First-principles data

A (10-10) slab of LuScTe₂ (space group P-3m1) was studied in r2SCAN+rVV10, where its surface energy γ equals 0.8 J/m^2.